DFT results

PBE+D3 run on chalcopyrite Ga2PAs (space group I-42d), (110) surface, 13.7 Å film finished: electron affinity χ = 4.26 eV
r2SCAN+rVV10 run on ordered Ge0.75Si0.25 (space group P63mc), (10-10) face, 3.5 Å thick hydrogen-passivated film finished: electron affinity χ = 3.19 eV
PW91 run on wurtzite indium nitride (space group P63mc), (11-20) face, 7.2-Å-thick slab finished: electron affinity χ = 4.90 eV [expt.: InN (P63mc): electron affinity 5.8 eV]
DFT (PBE) run on InGaO3 (space group R-3), (10-11) face, 8.6-Å-thick slab finished: electron affinity χ = 5.14 eV